TPSSh run on hexagonal CuAgCs₂Te₂ (space group P6̄m2) finished: calculated band gap E_g = 1.18 eV
PBEsol+SOC run on tetragonal PdTa (space group P4/nmm) finished: calculated band gap E_g = 0.00 eV
HSE12s run on rhombohedral PdPtZr₃Hf₃ (space group R3̄), periodic 2/2 multilayer finished: calculated band gap E_g = 0.00 eV
HSE run on tetragonal Rh₂VMn (space group P4/mmm), periodic 3/3 multilayer (remark: not the ground state) finished: calculated band gap E_g = 0.00 eV
HSE run on orthorhombic Pb₂MgCaSr₂ (space group Pmc2₁), periodic 1/1 multilayer finished: calculated band gap E_g = 0.27 eV
GGA-PBEsol run on rhombohedral NbRuSrBaO₆ (space group R3̄m), periodic 2/2 multilayer finished: calculated band gap E_g = 0.00 eV
optB86b-vdW run on tetragonal ScSF (space group P4/nmm) finished: calculated band gap E_g = 0.72 eV
optB86b-vdW run on orthorhombic ZnAg₂BaGe (space group Imm2) finished: calculated band gap E_g = 0.00 eV
GGA-PBEsol run on monoclinic CuPdTe₄ (space group P2/m) finished: calculated band gap E_g = 0.00 eV
GGA-PBEsol run on MoWN2 (space group P-6m2), 1 + 1 superlattice finished: calculated band gap E_g = 0.00 eV
HSE run on Sr2SiGeO6 (space group Pmma), 2 + 2 superlattice finished: calculated band gap E_g = 2.78 eV
HSE12s run on tetragonal ordered Ba₀.₅Sr₀.₅AuP (space group I4̄m2), periodic 1/1 multilayer finished: calculated band gap E_g = 0.00 eV
HSE run on orthorhombic GaHg₃Sr₄ (space group Pmm2) finished: calculated band gap E_g = 0.00 eV
HSE run on tetragonal GaAlCoIr₂FeMn₂ (space group P4̄m2), periodic 2/2 multilayer finished: calculated band gap E_g = 0.00 eV
CAM-B3LYP run on trigonal BeCaSbH (space group P3m1) finished: calculated band gap E_g = 4.45 eV
HSE run on orthorhombic MoSi (space group Pnma) finished: calculated band gap E_g = 0.00 eV
r²SCAN run on hexagonal AlAu₂Mg (space group P6₃/mmc) finished: calculated band gap E_g = 0.00 eV
PBEsol+DMFT run on orthorhombic Al₃CuRh₂Pt₂ (space group Pmmm), periodic 3/3 multilayer finished: calculated band gap E_g = 0.00 eV
DFT-LDA run on rhombohedral ordered Ga₀.₅Al₀.₅O (space group R3̄m) finished: calculated band gap E_g = 0.00 eV
HSE run on rock salt magnesium selenide (space group Fm3̄m) finished: calculated band gap E_g = 2.71 eV; vs lab value: MgSe (zincblende, F-43m): band gap = 4.0 eV
DFT-LDA run on tetragonal Pd₃Pt₂Co₂Fe (space group I4mm), periodic 1/1 multilayer finished: calculated band gap E_g = 0.00 eV
GW (G₀W₀@HSE06) run on chalcopyrite ZnGeAs2 (space group I-42d) finished: calculated band gap E_g = 1.25 eV; vs lab value: band gap = 1.15 eV (chalcopyrite, at Γ)
HSE run on triclinic ordered CuIn₀.₅Al₀.₅STe₀.₅Se₀.₅ (space group P1), periodic 2/2 multilayer finished: calculated band gap E_g = 1.61 eV
GGA-PBEsol run on tetragonal GaFeMn₂ (space group P4/mmm) finished: calculated band gap E_g = 0.00 eV
GGA-PBEsol run on orthorhombic ordered Cd₀.₅Hg₀.₅SnSe (space group Pccm), periodic 1/1 multilayer finished: calculated band gap E_g = 0.00 eV
OFR2 run on La2CoNiCu2Si4 (space group P4mm), 1 + 1 superlattice finished: calculated band gap E_g = 0.00 eV
GGA-PBEsol run on TiHfCN (space group C2/m) finished: calculated band gap E_g = 0.00 eV
DFT-LDA run on orthorhombic RhIrMoTa (space group Pmmm) finished: calculated band gap E_g = 0.00 eV
LDA (VWN) run on D03 GaFe₃ finished: calculated band gap E_g = 0.00 eV
HSE06+D3(BJ) run on alpha-tin(II) oxide finished: calculated band gap E_g = 0.29 eV; vs lab value: band gap = 0.7 eV (indirect, approximate)
HSE12 run on monoclinic ordered TaTeSe₁.₅S₁.₅ (space group C2), periodic 2/2 multilayer finished: calculated band gap E_g = 0.00 eV
DFT-LDA run on monoclinic TiGeO₄ (space group P2₁), periodic 4/4 multilayer finished: calculated band gap E_g = 3.63 eV